Calculated properties

- MgZnAsI (P3m1): r2SCANh calculated band-gap energy 1.41 eV
- ordered ZnS0.5Se0.5 (R3m, no. 160), uniaxial strain ∥ [0001]: +0.8%: GLLB-SC calculated band-gap energy 2.63 eV